According to rVV10, In2Bi2S5 in P-3m1 has an elastic stiffness coefficient c33 of 51.14 GPa, an elastic stiffness coefficient c44 of 19.70 GPa and a Poisson's ratio (Voigt–Reuss–Hill average) of 0.298.
According to GGA-PBEsol, ZnWN2 in P63/mmc has an elastic stiffness coefficient c33 of 488.0 GPa, an elastic stiffness coefficient c44 of 58.21 GPa, a Poisson's ratio (Voigt–Reuss–Hill average) of 0.320, a longitudinal sound speed in the polycrystalline material of 6.146 km s⁻¹, an isotropic aggregate VS of 3.159 km s⁻¹ and a Debye temperature (elastic) of 493.1 K.
At the GGA-PBEsol level, MoRh3Al2 in P4/mmm shows an elastic stiffness coefficient c33 of 354.5 GPa, an elastic stiffness coefficient c44 of 159.6 GPa, a Poisson's ratio (Voigt–Reuss–Hill average) of 0.263, a longitudinal sound speed in the polycrystalline material of 6.681 km s⁻¹, an isotropic aggregate VS of 3.788 km s⁻¹ and a Debye temperature (elastic) of 526.8 K.
According to GGA-PBEsol, CuPtNiAl3 in P4mm has an elastic stiffness coefficient c33 of 205.8 GPa, an elastic stiffness coefficient c44 of 102.0 GPa and a Poisson's ratio (Voigt–Reuss–Hill average) of 0.356.